When the recoil ejection of SiH from the surface of (110) face of silicon with one hydrogen atom bonded to each outermost atom (kick 25° from the outward normal at a random open azimuth to the group SiH as a whole, which has 3 Si-Si bonds to the surface and whose Si lies 1.22 Å below the highest atom, 1.25 nm² cell at 0 K, one trajectory after a recoil of 11.61 eV) is calculated with r2SCAN molecular dynamics, the kinetic energy of the SiH centre-of-mass motion normal to the surface after 66.26 fs is 1.74 eV, the kinetic energy of the SiH centre-of-mass motion normal to the surface after 81.82 fs is 1.35 eV and the kinetic energy of the SiH centre-of-mass motion normal to the surface after 100.91 fs is 0.92 eV.